Computed values

| crystal | symmetry | theory | remark | ΔE_mix vs. I-42m HfZr3O8 and I-42m HfTi3O8 [meV atom⁻¹] |
|---|---|---|---|---|
| HfZrTi2O8 | I-4 | PBEsol | doubtful: the cell and its end members may not have kept one structure | -49.27 |